DFT results

We ran RPBE on an isolated Co adatom on Cu(111) with 25% Sb in the top layer (remark: the same calculation in r2SCAN+rVV10 missed its lab check on metal adatoms; the added element's arrangement is assumed) and found that its E$_{ad}$, free-atom reference (negative for exothermic adsorption) is -2.188 eV.